Calculations on the band of the bend of OH bonded to Si (the lower in wavenumber of 2 such; 2 modes per cell) at the reacting site after the step O-H* + SiMe3(NEt2) → O-SiMe2(NEt2)* + CH4 on a-SiO₂ surface at a coverage of 4.1 OH/nm² (A_cell = 1.5 nm²) with rev-vdW-DF2 (remark: such values missed their lab check in r2SCAN+rVV10; one small patch, and a learned potential made the glass; the product may have lower forms) yield a harmonic band position averaged over modes with intensities as weights of 1065 cm-1.